First-principles data

We ran MS-PBEl on rhombohedral ScLuCS (R3m) and found that its heat of formation is -1.36 eV per atom.
In the lab, unstrained BeO (P63mc) shows a density of 3000 kg/m³ (300 K). When zinc-blende BeO (biaxially strained by -1.5% in the (001) plane) is calculated with r2SCAN meta-GGA, the theoretical density is 3.079 g/cm^3, the mean NN distance is 1.637 Å, the minimum distance from Be to its nearest neighbors is 1.637 Å, the largest Be–ligand distance in the first coordination shell is 1.637 Å and the strain along the (001) plane normal is 1.253 %.